r²SCAN+rVV10 predicts that the band of the O-H stretch of hydrogen-bonded OH bonded to Si (2 modes per cell) at the reacting site before the step Hf-O-H* + TiCl4 → Hf-O-TiCl3* + HCl (earlier: HfCl4 binds at O-H and loses Cl as HCl, then H2O replaces the grafted group's Cl with OH, releasing HCl (three times)) on OH-terminated α-cristobalite SiO2(101) with 4.9 single Si-OH groups per nm² (A_cell = 1.6 nm²) (remark: such values missed their lab check in r2SCAN+rVV10) has an intensity-weighted band centre (harmonic) of 3338 1/cm and a harmonic frequency ω of the deuterated analog (D for H) of 2438 1/cm.